{"compound": "a-InGaZnO₄", "system": "H atom (neighbours In at 1.87 Å (which has 5 O), In at 2.09 Å (4 O); nearest O at 2.65 and 2.73 Å) at an O vacancy holding one H (charge 0; as H on metal; the missing O was bonded to 1 In, 1 Ga and 1 Zn; nearest metals In at 1.9 Å, Zn at 2.0 Å, Ga at 2.3 Å, In at 2.8 Å and In at 3.5 Å)", "method": "HSE06 on r²SCAN geometries", "remark": "a learned potential made the glass; it may ionize in a larger cell; this form is never the stable one in HSE06", "atomic s spin population ρs in the PAW sphere [electrons]": 0.028}
{"compound": "am-SiO₂ with a surface OH concentration of 4.1 per nm²", "system": "N atom (in C3H10N, which has no bond to the surface; bonded to 2 H and 2 C; donating 2 H bonds to O) of reacted HNEtMe (turned into C3H10N (with H from the slab, with no bond to the surface)), θ = 0.69 nm⁻²", "method": "r²SCAN ΔSCF on r²SCAN+rVV10 geometries", "remark": "its lab check passed, but had no case like this; one small patch, and a learned potential made the glass; the surface is metastable, as it has a lower form; other products may be lower", "N 1s core-electron binding energy (CEBE) from the adsorbate-free substrate's vacuum level on a scale anchored to one measured line [eV]": 406.78}